Calculations on orthorhombic In₃GaSbAs₃ (Amm2) ((100) plane strained biaxially by +2.4%) with GGA-PBEsol yield a wavenumber of the lowest-lying optical phonon at the Brillouin zone centre (negative if imaginary) of 42.40 cm^-1.